First-principles data

bare GaN(10-10), ordered monolayer of the carboxylic acid C7H5F9O2 (R-COOH → RCOO* + H*, R = 1H,1H,2H,2H-perfluorohexyl, H* on a surface anion), 2.03 molecules per nm², 1 per cell by rev-vdW-DF2 -> number of gauche bonds in the tails 0 per cell, mean number of bonds to the surface 2 per molecule, mean bond length from the molecule's O to the surface's Ga 2.00 Å
amorphous 3:2:1 indium-gallium-zinc oxide, Ga atom (bonded to 5 O at 1.92 to 1.95 Å), quenched, defect-free, sample ID 3 by HSE06 on r2SCAN geometries (remark: such values missed their lab check; a learned potential made the glass) -> quadrupole coupling C_Q of ⁷¹Ga 13.2 MHz
diffusion of the pair of substitutional Nb and a vacancy on Al sites along the Σ5 (310)[001] symmetric tilt grain boundary in CsCl-type IrAl by GGA-PBEsol (remark: not checked against measurements) -> segregation energy from the same defect in bulk IrAl (negative if bound) -1.47 eV
InGaZnO4 with an amorphous structure, O atom (bonded to 3 In and 1 Ga; 3.69 Å from the defect) at an O vacancy holding one H (charge -1; as H on metal; the missing O was bonded to 1 In and 2 Ga; nearest metals Ga at 1.7 Å, Ga at 1.8 Å, In at 2.4 Å, Zn at 2.8 Å and Zn at 3.2 Å) by HSE06 on r2SCAN geometries (remark: such values missed their lab check; a learned potential made the glass; metals trap two of the electrons, and in HSE06 such forms are almost never as stable as charge +1) -> quadrupole coupling C_Q of ¹⁷O 3.89 MHz